| crystal | space group | functional | electron effective mass m* [m_0] |
|---|---|---|---|
| KCuTe | Cmcm, orthorhombic | PBEsol | 0.41 |
| KHgInBr6 | P312, trigonal | PBEsol+D3(BJ) | 0.45 |